Calculated properties

splitting of surface-bound SiOC(CH3)(CHC(CH3)(O)) into surface-bound acac and one Si adatom on the (110) face of Mo, acac: acetylacetonate / RPBE//rev-vdW-DF2 (remark: the saddle has no imaginary mode on a rigid slab; the top lies below the separated reactants or products) / Ea from the adsorbed reactant -0.16 eV
decomposition of surface-bound HCOOH to surface-bound CHOH and O on Ru(0001) with 5.9 coadsorbed CO per nm², 1.02 nm² cell / r²SCAN+rVV10//rev-vdW-DF2 (remark: the same calculation in rev-vdW-DF2 missed its lab check on clean surfaces' barriers) / Ea from the adsorbed reactant 0.97 eV / ΔEa,app (covered − clean), with gas-phase reference states 0.24 eV